At the HSE level, monoclinic strontium copper ruthenium oxide (Sr6CuRu2O12) [C2/m, No. 12] shows a calculated VBM–CBM gap of 2.48 eV.